Calculations on Al3BO6 (space group P-1) with r²SCAN yield a shear modulus of 160 GPa and a Young's modulus of 386 GPa. With GGA-PBEsol, we obtain for Y2Fe3Ru (space group No. 166) a shear modulus of 48 GPa and a Young's modulus of 129 GPa. With r²SCAN, we obtain for Cu2ZnMn(AsO4)2 (space group No. 12) a shear modulus of 43 GPa and a Young's modulus of 116 GPa. With r²SCAN, we obtain for Ca2Sb2O7 (space group Fd-3m) a shear modulus of 105 GPa and a Young's modulus of 259 GPa. With r2SCAN+U, we obtain for Ca2CoAlO5 (space group No. 46) a shear modulus of 64 GPa and a Young's modulus of 167 GPa. Calculations on Cr2Ge3O9 (space group No. 15) with r²SCAN yield a shear modulus of 131 GPa and a Young's modulus of 330 GPa. With r²SCAN, we obtain for B2CO5 (space group No. 36) a shear modulus of 145 GPa and a Young's modulus of 344 GPa. Calculations on Lu2BeO4 (space group No. 139) with r²SCAN yield a shear modulus of 132 GPa and a Young's modulus of 329 GPa. Calculations on Na2Mg3Pb2 (space group No. 72) with r²SCAN yield a shear modulus of 21 GPa and a Young's modulus of 52 GPa. With r²SCAN, we obtain for Ba2Mn2OSe2F2 (space group No. 139) a shear modulus of 33 GPa and a Young's modulus of 86 GPa. With r²SCAN, we obtain for HfTi5Cr6Ge6 (space group No. 11) a shear modulus of 80 GPa and a Young's modulus of 196 GPa. Calculations on Zn3Co2MnO6 (space group No. 6) with r2SCAN+U yield a shear modulus of 36 GPa and a Young's modulus of 100 GPa. With r²SCAN, we obtain for GaGe2Sb (space group R3m) a shear modulus of 41 GPa and a Young's modulus of 99 GPa. Calculations on YMnO3 (space group P63cm) with r2SCAN+U yield a shear modulus of 77 GPa and a Young's modulus of 200 GPa. Calculations on Fe2O(SO4)2·8H2O (space group No. 2) with r2SCAN+U+rVV10 yield a shear modulus of 11 GPa and a Young's modulus of 29 GPa. With r2SCAN+rVV10, we obtain for NiV6Te6 (space group No. 189) a shear modulus of 44 GPa and a Young's modulus of 110 GPa. With r²SCAN, we obtain for Y2O2(CN2) (space group No. 164) a shear modulus of 28 GPa and a Young's modulus of 78 GPa. With r²SCAN, we obtain for ScCr6IrTe12 (space group No. 162) a shear modulus of 26 GPa and a Young's modulus of 66 GPa. With r2SCAN+U, we obtain for CoMn3O4 (space group Amm2) a shear modulus of 22 GPa and a Young's modulus of 61 GPa. Calculations on SrYCuFeO5 (space group No. 129) with r2SCAN+U yield a shear modulus of 65 GPa and a Young's modulus of 170 GPa. With r2SCAN+rVV10, we obtain for Sr2YPbN (space group No. 123) a shear modulus of 49 GPa and a Young's modulus of 116 GPa. With r²SCAN, we obtain for GeF4 (space group I-43m) a shear modulus of 5 GPa and a Young's modulus of 12 GPa. Calculations on Zr2MoMn2Fe (space group No. 63) with r²SCAN yield a shear modulus of 63 GPa and a Young's modulus of 161 GPa. Calculations on Cu3Al2CrO6 (space group No. 12) with r2SCAN+U yield a shear modulus of 73 GPa and a Young's modulus of 193 GPa.